First-principles data

pair of neutral C and Zn atoms in vacuum, zero of energy at infinitely separated atoms, lowest electronic state obtained / scalar-relativistic PBE0 (remark: not checked against measurements) / pair potential V(r) at r = 0.4 Å: 734.3 eV / pair potential V(r) at r = 0.45 Å: 528.1 eV / pair potential V(r) at r = 0.5 Å: 377.1 eV / pair potential V(r) at r = 0.6 Å: 200.5 eV / pair potential V(r) at r = 0.7 Å: 114.2 eV / pair potential V(r) at r = 0.8 Å: 68.93 eV
Ni2VGa (space group Fm-3m), r2SCAN-relaxed structure / PBEsol + Boltzmann transport with a constant mean free path (remark: not checked against measurements; the lattice has imaginary phonons at 295 K in one or more functionals) / [ρ(B) − ρ(0)]/ρ(0) (orbital, B ⊥ J, mean of three axes, Bλ = 100 T nm): 0.64 % / [ρ(B) − ρ(0)]/ρ(0) (orbital, B ⊥ J, mean of three axes, Bλ = 1000 T nm): 36 % / orbital LMR at B × MFP = 100 T nm (mean of three axes): 0.23 % / orbital LMR at B × MFP = 1000 T nm (mean of three axes): 4.9 %